Compound  Case  Method  Shortest molybdenum–carbon distance [Å]
gaseous Mo(CO)5(thf)⁻  doublet, in loosely held pieces, anion of: pentacarbonyl(tetrahydrofuran)molybdenum  ωB97X-D3(BJ)  1.939